compound	symmetry	system	functional	remark	result
cubic LaAlO3 (110)/RbIO3 (11-20) interface	-	-	r2SCAN+rVV10	-	ideal work of separation 0.977 J/m²; shortest interatomic distance across the interface 1.98 angstrom; interface dipole 1.68 eV
monoclinic HfZrO4 (10-2) [ferroelectric hafnia (210)]/Si2N2O (100), coincidence cell 3	-	-	r2SCAN+rVV10 with HSE06 band edges	-	valence band lineup (HfZrO4 measured from Si2N2O) -0.725 eV; conduction band lineup (HfZrO4 measured from Si2N2O) -1.66 eV
LaTaO4 (001)/AlN (11-20)	-	-	r2SCAN+rVV10 with HSE06 band edges	-	valence band lineup (LaTaO4 measured from AlN) -0.832 eV; conduction band lineup (LaTaO4 measured from AlN) -1.48 eV
MoO3 (100)/ScF3 (110) interface	-	-	r2SCAN+rVV10	-	ideal work of separation 0.390 J/m²; shortest interatomic distance across the interface 2.48 angstrom; interface dipole -1.61 eV
BN on ZrNBr	-	-	HSE06 with r2SCAN's spin-orbit shift	-	theoretical Eg(ZrNBr) 2.58 eV; theoretical Eg(BN) 5.65 eV
La0.5Bi0.5ScO3/Ba0.5Sr0.5Hf0.25Sn0.75O3 on Ba0.5Sr0.5Hf0.25Sn0.75O3(001)	-	-	a dielectric-dependent hybrid + spin-orbit coupling	-	valence band lineup (La0.5Bi0.5ScO3 measured from Ba0.5Sr0.5Hf0.25Sn0.75O3) 1.47 eV; theoretical Eg(La0.5Bi0.5ScO3) 3.86 eV; theoretical Eg(Ba0.5Sr0.5Hf0.25Sn0.75O3) 4.96 eV
Rb2HfTe3O12	R-3m, no. 166	(10-11)-oriented surface	DFT-r2SCAN	-	E_surf 0.9 J/m²
In0.3125Al0.375Ga0.3125As/InP heterojunction on InP(001)	-	-	HSE06 + spin-orbit coupling	-	conduction band lineup (InP measured from In0.3125Al0.375Ga0.3125As) -0.103 eV; valence band lineup (In0.3125Al0.375Ga0.3125As measured from InP) 0.303 eV; theoretical Eg(In0.3125Al0.375Ga0.3125As) 1.18 eV; theoretical Eg(InP) 1.38 eV
CdSe/AlSb on GaSb(110)	-	-	HSE06 + spin-orbit coupling	this method failed a lab check: barrier for electrons	conduction band lineup (AlSb measured from CdSe) 1.28 eV
Re (10-10)/Sr2NBr (10-14)	-	-	r2SCAN+rVV10 with HSE06 band edges	this method failed a lab check: a barrier's change between two metals on one substrate	n-type Schottky barrier height 0.831 eV; p-type Schottky barrier height 2.05 eV
CoPt (100)/ScS (100) interface, coincidence cell 2	-	-	r2SCAN+rVV10	-	ideal work of separation 2.86 J/m²; shortest interatomic distance across the interface 2.42 angstrom; contact potential difference Φ(CoPt) − Φ(ScS) 1.88 eV
NbRuSb (110)/AlSb (110)	-	-	r2SCAN+rVV10 with HSE06 band edges	-	valence band lineup (NbRuSb measured from AlSb) 0.463 eV; conduction band lineup (NbRuSb measured from AlSb) -0.0975 eV